compound & symmetry & system & method & remark & result \\
\hline
LaPdP (lanthanum palladium phosphide) & P6$_{3}$/mmc, #194 & r2SCAN structure & LAK & - & mean Fermi velocity 4.37 ×10⁵ m/s \\
α-cristobalite SiO$_{2}$(101) with 4.9 Q3 silanols (single Si-OH) per nm² & - & reaction O-AlMeCl* + H2O → O-AlCl(OH)* + CH4 (co-reactant's ligand exchange; following O-H* + AlMe2Cl → O-AlMeCl* + CH4; the grafted Al is bonded to one O and one OH of the surface), 1.63 nm² cell & r2SCAN+rVV10 & not checked against measurements & adsorption energy before reaction (negative if bound) -1.13 eV; reaction energy (from the separated reactants to the separated products) -1.49 eV; reaction energy (from the separated reactants to the separated products, at the best site found) -1.67 eV; reaction energy (from the separated reactants to the adsorbed products, before desorption) -1.65 eV; desorption energy of the gaseous product 0.16 eV \\